Simulation summary

| Crystal | Symmetry | Case | Method | Remark | Result |
|---|---|---|---|---|---|
| Ge(100)-p(2×2) (clean, buckled dimers) | - | Cl atom (bonded to Ta; Cl-Ta 2.26 Å) of intact adsorbed TaCl5, coverage 0.78 per nm² | HSE06 ΔSCF on r²SCAN+rVV10 geometries | not checked against measurements; less sure, as electrons probably drifted into a level that the hole pulls down | Cl 2p3/2 binding energy shift with respect to the mean Cl bonded to Ta in the free TaCl5 molecule (5 atoms) -1.62 eV |
| α-Al2O3 | R-3c | Y on Al's site next to a vacancy of O, net spin 0 μB at charge +2 and 1 μB at charge +1, in a metastable form at charge +2 | HISS | this method missed its lab check | (+1/+2) charge transition level above the VBM 3.95 eV; (+1/+2) charge transition level below the CBM 5.50 eV |
| wurtzite-phase Al0.67Sc0.33N (0001) layer between two grounded Ti-terminated TiN (111) contacts | - | 8 cation planes thick, ordered alloy with zigzag chains of the rarer cation, rock-salt TiN strained to fit the film, single domain, with Al in place of the metal of the electrode's first plane at its top interface, polarized toward the top interface | r²SCAN+rVV10 | the same calculation in HSE06 missed its lab check; the electrode is strained by up to 5.6% | EC − EF at the interface that the polarisation points away from 0.67 eV; electron barrier Φe at the interface with positive bound polarization charge 1.65 eV; hole barrier Φh at the interface with negative bound polarization charge 2.71 eV; hole barrier height for polarization directed toward the interface 1.73 eV |
| α-cristobalite SiO2(101) with 4.9 single silanols per nm² | - | band of the bend of OH bonded to Si (mixed with the C-C stretch of CH3 bonded to C; rock of CH3 bonded to C; 2 modes per cell) at the reacting site after the step O-SiMe3* + AlMe2(OiPr) → O-AlMe(OiPr)* + SiMe4 (earlier: SiMe3(NMe2) binds at O-H and loses NMe2 as HNMe2), 1.6 nm² cell | rev-vdW-DF2 | such values missed their lab check in r2SCAN+rVV10; the product may have lower forms | intensity-weighted centroid of the harmonic frequencies 1132 cm^-1 |
| chlorine-passivated Si(100)-2×1 surface with a single Cl on every dimer atom | - | surface Si atom (bonded to Cl and 2 Si, and to B of the adsorbate; 1.8 Å below the adsorbate-free surface's top heavy atom) beside reacted BH3 (inserted into a surface Si-Si bond), coverage 0.85 per nm² | HSE06 ΔSCF on r²SCAN+rVV10 geometries | its lab check passed, but had no case like this; other products may be lower | Si 2p3/2 binding energy (referenced to the vacuum level of the adsorbate-free surface, calibrated to one measured line) 106.93 eV; binding energy offset of the silicon 2p3/2 photoemission peak from the substrate's own peak 1.86 eV |
| rhodium aluminide | Pm-3m, no. 221 | vacancy-assisted Ni migration, on Al's site, paired with a vacancy of Al, rich limits set by the pure elements or spontaneous vacancies, ignoring other compounds | PBEsol on r²SCAN geometries | the same calculation in r2SCAN missed its lab check; diffusion in real samples may be far faster | Q with thermal equilibrium vacancies (Rh-rich limit) 3.10 eV; Q with thermal equilibrium vacancies (Al-rich limit) 5.03 eV |
| complex of one sulfur vacancy and 2 fluorine atoms near the interface of amorphous HfO2 on single-layer MoS2 | - | 1.5 Å into the monolayer MoS2 from interface 1 | HISS | one site in one model; not checked against measurements | ΔE_pass vs. F2 molecules, Fermi level at the monolayer MoS2 midgap (exothermic < 0) -7.01 eV; passivation reaction energy (negative if exothermic) from 2 HF, releasing H2 (Fermi level at mid-gap of monolayer MoS2) -0.93 eV |
| ordered Hf0.5Zr0.5O2 | P21, no. 4 | O-site S (S_O), an ordered alloy, on the 2a site with 2 Zr + 1 Hf + 1 O neighbours at a mean 2.21 Å | r²SCAN with HSE06 band edges | an unsure finite-size correction; the host's gap may be too narrow | (+2/+6) charge transition level above the VBM 1.42 eV; (+2/+6) charge transition level below the CBM 4.29 eV |
| a bilayer of ZrSSe (S-Zr-Se from the bottom) on ZrSSe (Se-Zr-S from the bottom) in AcB BcA stacking | - | sites lettered from the bottom, anions in capitals | rev-vdW-DF2 | not checked against measurements; sensitive to the choice of valence shells | energy relative to AcB CaB stacking 60.22 meV per unit cell; interlayer distance between facing atomic planes 3.449 angstrom |
| the reaction SiH2Cl2* → SiHCl2* + H* on Si-terminated CoSi2(111) precovered with 9.0 Cl per nm² | - | 1.12 nm² cell | harmonic transition-state theory on rev-vdW-DF2 | this method missed its lab check on clean surfaces' barriers; the surface itself rearranges; the layer rearranges into a higher form than its reference, and a lower one may exist; may include a further rebuilding of the surface; a lower path may have been missed | log10(kf/s⁻¹) at 200 °C -10.0; log10(kf/s⁻¹) at 300 °C -6.2; log10(kf/s⁻¹) at 400 °C -3.5; common logarithm of the rate constant of the back reaction in s⁻¹ per site, at 300 °C and unit coverages 2.7; common logarithm of the reaction probability per surface collision from the gas phase at 300 °C, layer blocking not included -19.9 |
| dissociation of adsorbed SiI3 into adsorbed SiI2 and I on Mo/Si-terminated tetragonal MoSi2(110) | - | - | harmonic transition-state theory on RPBE//rev-vdW-DF2 | - | log10(kf/s⁻¹) at 200 °C 7.7; log10(kf/s⁻¹) at 300 °C 8.6; log10(kf/s⁻¹) at 400 °C 9.3; common logarithm of the rate constant of the back reaction in s⁻¹ per site, at 300 °C and unit coverages 7.6 |
| elementary step NH3* → NH2* + H* on Ir(211) precovered with 1.6 cyclopentadienyl groups per nm² | - | 1.82 nm² cell | RPBE//rev-vdW-DF2 | any barrier to entering the layer is left out | transition-state energy referenced to the vapour-phase reactant 0.37 eV |
| the third transition state in the aqueous cleavage of the Y-O bond of Y(OH)2(H2O)-OY(OH)2(H2O) (a cluster model of Y2O3) by HF2⁻ | - | 3 further explicit waters, etchant at 1 mol/L, a path on which the metal first binds the new group; at this point: Y-O breaks | B3LYP-D4/C-PCM | - | magnitude of the imaginary vibrational frequency 49 cm^-1 |
| O-vacancy complex with 2 N in place of 2 neighboring O, near the interface between amorphous HfO2 and the amorphous In2O3 beneath it | - | 2.4 Å into the amorphous In2O3 from interface 1 | HISS | one site in one model; the glass itself may hold the carrier; the defect moves or rebonds away from this site; includes a wider rearrangement of the stack; an unsure charge correction; the same calculation in HSE06 missed its lab check | +5/0 trap level above the valence band edge of amorphous In2O3 2.61 eV |
| fourth transition state for breaking the Si-O bond of SiF3-OSi(OH)3 by water in aqueous solution, with SiF3-OSi(OH)3 as a cluster model of SiO2 | - | 2 further explicit waters, in pure water, associative path; at this point: Si-O breaks | B3LYP-D4/C-PCM | - | distance between the central Si and the leaving O 2.167 angstrom; magnitude of the imaginary vibrational frequency 111 cm^-1 |
| pristine Si0.5Ge0.5(100) with buckled dimers in a p(2×2) arrangement | - | intact adsorbed EtSH, coverage 0.82 per nm² | r²SCAN on r²SCAN+rVV10 geometries | one random arrangement of the alloy | vacuum level (VL) shift due to the adsorbate, referenced to the adsorbate-free surface -0.68 eV |
| clean Si(001)-2×1 | - | reaction Bi (second layer) + Si (top layer) → Bi (top layer) + Si (second layer) (direct exchange between the top two layers; the two bonded atoms swap places directly, with no adatom or vacancy to help), 2.36 nm² cell | HSE06-D3(BJ)//r²SCAN+rVV10 | not checked against measurements; its electronic state is in doubt | reaction energy ΔE -1.55 eV |
| interstitial H near the interface of GeO2 on Ge(110) | - | 1.8 Å into the amorphous GeO2 from interface 2, bonded to 1 O at charge +1, bonded to 1 O at charge -1, Fermi level at the VBM of Ge, against H2 molecules | HSE | one site in one model; the H stays a proton, with its electrons on the stack's own atoms; not checked against measurements | defect formation energy in charge state 0 0.77 eV; defect formation energy in charge state -1 1.33 eV |
| amorphous In-Zn oxide (In:Zn = 1:2) | - | Zn atom (bonded to 4 O; 3.38 Å from the defect) at an O vacancy holding one H (charge +1; as H on metal; the missing O was bonded to 4 Zn; nearest metals Zn at 1.8 Å, Zn at 1.8 Å, Zn at 2.0 Å, Zn at 2.4 Å and Zn at 3.1 Å) | r²SCAN | not checked against measurements; a learned potential made the glass; without the cell's charged background, about 0.2 eV higher per unit of positive charge; with the core hole its sign may differ | Zn 1s binding energy shift without final-state effects, relative to the Zn average in the defect-free film -0.23 eV; initial-state chemical shift of the Zn 1s XPS binding energy from the same atom's defect-free value 0.04 eV |
| AlN2Ti | I41/amd, no. 141 | N-vacancy-assisted migration of N-site Ir, an ordered alloy | RPBE on r²SCAN geometries | not checked against measurements | solute–vacancy binding energy (positive = attractive) 1.22 eV |
| Si dangling bond (backed by one Ge, one O and one Si) with Sb in place of the Si near the interface of SiO2 on Si0.5Ge0.5(001) strained to Si | - | 0.7 Å into the Si0.5Ge0.5 from interface 2 | HSE | one site in one model | net spin magnetic moment in charge state 0 0.00 μB; nearest-neighbour distance of the Sb atom (Sb–O), q = 0 1.981 angstrom; Q(Sb) from IAO analysis, charge state 0 0.62 e |
| bixbyite indium(III) oxide | Ia-3, no. 206 | In-site Os (Os_In), on the In site with 6 O neighbours at a mean 2.19 Å, net spin 2 μB at charge +3 and 3 μB at charge +2, in a metastable form at charge +2 | HISS | the host also self-traps holes; such barriers missed their lab check, and real ones can be far lower | hole capture barrier Eb (classical, CCD, initial charge state q = +2) 0.00 eV; Marcus activation energy for hole capture by the defect in charge state +2 0.00 eV |
| Sn-doped polar orthorhombic ZrO2 (Pca2₁) with Sn on 6.25% of cation sites | - | clamped to the polar phase's (001) plane at +2% biaxial strain, in its own lowest orientation, one quasi-random Zr30Sn2O64 cell | HSE06 on r²SCAN+rVV10 geometries | not checked against measurements | calculated E_gap (counting any defect levels) 5.37 eV |
| single Y interstitial in amorphous sp² BN | - | charge +3, Fermi level at mid-gap, mean over cells' lowest sites | r²SCAN | not checked against measurements; the glass is a bond-switching model; the glass settled further in some cells | solution energy referenced to bulk Y -0.44 eV; solution energy relative to an isolated Y atom -4.55 eV |